DFT results

the Bethe-Salpeter equation (on r²SCAN's bands, from G0W0's gap) predicts that Al1 F6 H1 Sr1 (space group C2) (gap: G0W0) has a theoretical first bright exciton energy (based on the G0W0 gap) of 10.63 eV. r²SCAN+rVV10 predicts that As1 Br1 O1 (space group Pbcm) has a highest Γ-point phonon frequency without LO–TO splitting of 751 cm^-1, a phonon frequency ω of the strongest Raman-active mode with 120 < ω < 400 cm⁻¹ of 239 cm^-1, a Raman efficiency of the most intense line between 120 and 400 cm⁻¹ of 1519.2 10⁻⁹ per cm and steradian, a total Raman scattering efficiency in the 120–400 cm⁻¹ range (excluding LO modes) of 1687.2 10⁻⁹ per cm and steradian and a peak area of the strongest Raman mode in the 120–400 cm⁻¹ region normalized to the area of the entire spectrum of 34 %. DFT-r2SCAN gives Nb2CN (space group Pmmn) a volume per atom of 11.0 Å³ per atom. DFT-PBEsol predicts that H3 Li2 Pt2 (space group Pmmm) has a square-wire resistivity ρ (w = 8 nm, T = 300 K) of 6.2 μΩ cm. DFT-r2SCAN gives ZnBe4S5 (space group Imm2) a volume per atom of 15.4 Å³ per atom. DFT-r2SCAN predicts that delta′-niobium nitride has a density ρ of 8.33 g/cc, a formation energy with respect to competing phases of 27 meV/atom, an energy of cohesion of 6.92 eV atom⁻¹ and a D(E$_{F}$) of 0.17 per eV per atom. Measurements on NbN (cubic, Fm-3m) find a density of 8.47 g/cm³ (298 K). Measurements on NbN (phase not stated) find a cohesive energy of 7.51 eV per atom. DFT-r2SCAN gives thallium antimony sulfide (space group C2/c) a largest principal effective mass of holes of 1.22 m₀, a hole density-of-states effective mass of 1.02 m₀, a splitting between the top two valence bands at the VBM of 0.19 eV and a minimum energy spacing between the highest and second-highest valence bands near the band edge of 0.00 eV. r²SCAN+rVV10 predicts that Mn4Se3S (space group P-43m) has an electron effective mass for density of states calculations of 1.10 m₀, a minimum directional electron effective mass of 1.14 m₀, a heaviest principal electron mass of 1.14 m₀, a vertical energy gap from the conduction band edge to the next band up of 0.48 eV, a hole density-of-states effective mass of 9.15 m₀ and a smallest principal effective mass of holes of 4.95 m₀. r²SCAN+rVV10 predicts that MgMnCl6 (space group R3) has a conduction-band effective mass of 5.43 m₀. r²SCAN+rVV10 gives Ge1 Hg1 Li2 Te4 (space group I$\bar{4}$2m) a ΔH$_{f}$ of -0.40 eV atom⁻¹. DFT-r2SCAN gives silicon disulfide (space group P$\bar{4}$m2) a density ρ of 2.29 g/cc, a formation energy with respect to competing phases of 78 meV/atom and an energy of cohesion of 4.21 eV atom⁻¹. As measured, SiS2 (Ibam) has a cohesive energy of 4.21 eV per atom (heats of formation). As measured, SiS2 (orthorhombic, Ibam) has a density of 2.02 g/cm³. DFT-r2SCAN predicts that H9 La1 Os1 (space group P$\bar{6}$m2) has a density ρ of 6.43 g/cc, an energy of cohesion of 3.22 eV atom⁻¹ and a D(E$_{F}$) of 0.013 per eV per atom.